DFT results

single Zn atom adsorbed on the Cl-passivated Si(100)-2×1 surface with one Cl per dimer atom by r2SCAN+rVV10 (remark: this method missed its lab check on barriers; it may desorb before it hops) => ΔE_hop, easy direction 0.587 eV
single Mn adatom on clean MgO(100) by GGA-PBEsol (remark: the same calculation in r2SCAN+rVV10 missed its lab check on barriers) => ΔE_hop, easy direction 0.519 eV
one adsorbed Au atom on a (100)-oriented Cu substrate compressed by 3% along both in-plane directions by GGA-PBEsol (remark: not checked against measurements) => ΔE_hop, easy direction 0.553 eV, energy barrier for the exchange mechanism with a surface atom 1.123 eV
single Mo adatom on the Al_0.75Cu_0.25 top layer of Al(111) by GGA-PBEsol (remark: not checked against measurements; the search for paths was incomplete; the adatom is metastable, as it's lower once it enters or rearranges the surface; it may sink or react before it hops; a saddle lies slightly off the traced path; the adatom is partly embedded, or the surface buckles under it; functionals disagree on its spin; the added element's arrangement is assumed) => ΔE_hop, easy direction 1.696 eV, energy barrier for the exchange mechanism with a surface atom 0.004 eV
lone Y ad-atom on Pd(111) by RPBE (remark: the same calculation in r2SCAN+rVV10 missed its lab check on barriers; the slab's magnetism may be an artefact) => ΔE_hop, easy direction 0.091 eV
lone Ta ad-atom on W(211) by GGA-PBEsol (remark: the same calculation in r2SCAN+rVV10 missed its lab check on barriers) => ΔE_hop, easy direction 0.705 eV, hopping diffusion barrier along the second easiest direction 3.274 eV, energy barrier for the exchange mechanism with a surface atom 1.981 eV
single W atom adsorbed on the Pt(111) surface at a biaxial tensile strain of 3% by r2SCAN+rVV10 (remark: not checked against measurements; the adatom is metastable, as it's lower once it enters or rearranges the surface; the slab's magnetism may be an artefact) => ΔE_hop, easy direction 0.611 eV
a single Ni adatom on Au(111) by r2SCAN+rVV10 (remark: this method missed its lab check on barriers) => ΔE_hop, easy direction 0.108 eV, energy barrier for the exchange mechanism with a surface atom 0.684 eV
single Au atom adsorbed on the Ir(111) surface at a biaxial tensile strain of 1.5% by r2SCAN+rVV10 (remark: not checked against measurements; the program warned about an electronic state) => ΔE_hop, easy direction 0.184 eV